| compound | space group | theory | result |
|---|---|---|---|
| K3Ca2NpSe6 | C2/m | r²SCAN+rVV10 | principal EFG component Vzz at the Ca site 0.61 ×10²¹ V/m²; Ca-site field-gradient asymmetry parameter 0.17; size of the Ca NMR quadrupolar coupling CQ 0.600 MHz; highest Ca NQR frequency 0.128 MHz |
| MoGa5 | P6_322 | r²SCAN | principal EFG component Vzz at the Mo site 1.92 ×10²¹ V/m²; Mo-site field-gradient asymmetry parameter 0.00; size of the Mo NMR quadrupolar coupling CQ 1.02 MHz; highest Mo NQR frequency 0.307 MHz |
| SrAu2Sb2 | P2_1/m | r²SCAN+rVV10 | principal EFG component Vzz at the Sr site 0.59 ×10²¹ V/m²; Sr-site field-gradient asymmetry parameter 0.41; size of the Sr NMR quadrupolar coupling CQ 4.35 MHz; highest Sr NQR frequency 0.715 MHz |
| MnFe6Al5 | Cmmm | r²SCAN | principal EFG component Vzz at the Mn site -2.81 ×10²¹ V/m²; Mn-site field-gradient asymmetry parameter 0.90; size of the Mn NMR quadrupolar coupling CQ 22.4 MHz; highest Mn NQR frequency 6.04 MHz |
| Ba3ScIrO6 | R-3c | r²SCAN | principal EFG component Vzz at the Ba site 11.9 ×10²¹ V/m²; Ba-site field-gradient asymmetry parameter 0.05; size of the Ba NMR quadrupolar coupling CQ 68.0 MHz; highest Ba NQR frequency 34.0 MHz; principal EFG component Vzz at the Sc site -5.74 ×10²¹ V/m²; Sc-site field-gradient asymmetry parameter 0.00 |
| Cs2NaMnF6 | I4/mmm | r²SCAN+U | principal EFG component Vzz at the Cs site 3.06 ×10²¹ V/m²; Cs-site field-gradient asymmetry parameter 0.00; size of the Cs NMR quadrupolar coupling CQ 0.253 MHz; highest Cs NQR frequency 0.054 MHz; principal EFG component Vzz at the Na site -1.18 ×10²¹ V/m²; Na-site field-gradient asymmetry parameter 0.00 |
| LiInHfBr6 | P-31c | r²SCAN+rVV10 | principal EFG component Vzz at the Li site 0.00 ×10²¹ V/m²; principal EFG component Vzz at the In site -0.90 ×10²¹ V/m²; In-site field-gradient asymmetry parameter 0.00; size of the In NMR quadrupolar coupling CQ 16.8 MHz; highest In NQR frequency 2.81 MHz; principal EFG component Vzz at the Hf site -1.21 ×10²¹ V/m² |
| Ca2Fe2O7 | Fd-3m | r²SCAN+U | principal EFG component Vzz at the Ca site -7.37 ×10²¹ V/m²; Ca-site field-gradient asymmetry parameter 0.00; size of the Ca NMR quadrupolar coupling CQ 7.27 MHz; highest Ca NQR frequency 1.56 MHz; principal EFG component Vzz at the Fe site 0.89 ×10²¹ V/m²; Fe-site field-gradient asymmetry parameter 0.00 |